Computed values

CaCd(CO3)2 [R-3], (10-17) surface by r2SCAN -> E_surf 0.60 J/m^2
orthorhombic Co2Be3 [Cmcm], (041) slab by r2SCAN -> E_surf 2.46 J/m^2
YPt2Zn4 [P42/mnm], (110) surface by r2SCAN -> E_surf 1.19 J/m^2
tetragonal Fe2B, (112) slab by r2SCAN -> E_surf 2.63 J/m^2
PrRhGe3 [I4mm], (101) surface by r2SCAN -> E_surf 1.15 J/m^2
Tl2SeBr2Cl4 [I4/m], (112) surface by r2SCAN -> E_surf 0.10 J/m^2
orthorhombic Ca2LaZn [Cmcm], (041) slab by r2SCAN+rVV10 -> E_surf 0.76 J/m^2
Zr3SnO8 [Fmm2], (001) surface by r2SCAN+rVV10 -> E_surf 1.40 J/m^2
tetragonal SrZnIn2Sn [I4mm], (110) slab by r2SCAN -> E_surf 0.53 J/m^2
rhombohedral CsBeBr3 [R3m], (0001) slab by r2SCAN+rVV10 -> E_surf 0.13 J/m^2
triclinic CuNi3O6 [P-1], (11-2) slab by r2SCAN -> E_surf 1.08 J/m^2
rhombohedral In6MoO12 [R-3], (0001) slab by r2SCAN+rVV10 -> E_surf 0.91 J/m^2
Cu2HfGa [P63/mmc], (11-21) surface by PBEsol (remark: perhaps lowered by a distortion) -> E_surf 2.01 J/m^2
Mg3Hg2Se5 [I-4m2], (001) surface by r2SCAN+rVV10 (remark: may be polar) -> E_surf 1.35 J/m^2
tetragonal Be2PbSiAs4 [I-4], (001) slab by r2SCAN -> E_surf 0.77 J/m^2
orthorhombic Y2Te3 [Fddd], (001) slab by r2SCAN -> E_surf 0.40 J/m^2
TiNb4Mo3 [P4/mmm], (102) surface by r2SCAN -> E_surf 2.67 J/m^2
Si2Se [Cmcm], (001) surface by r2SCAN (remark: perhaps lowered by a distortion) -> E_surf 0.88 J/m^2
tetragonal Au2HgIn2Sn [P-4m2], (201) slab by r2SCAN -> E_surf 0.57 J/m^2
monoclinic AgZnGaS3 [Cm], (51-2) slab by r2SCAN+rVV10 -> E_surf 0.63 J/m^2
cubic TiFe7 [Im-3m], (310) slab by r2SCAN -> E_surf 2.44 J/m^2
luzonite-type InGa3P4 [P-43m], (310) surface by r2SCAN+rVV10 -> E_surf 1.14 J/m^2
orthorhombic MgCd2S3 [Cmc2_1], (010) slab by r2SCAN -> E_surf 0.49 J/m^2
trigonal Li6ZnGe2 [P3m1], (01-11) slab by r2SCAN -> E_surf 0.67 J/m^2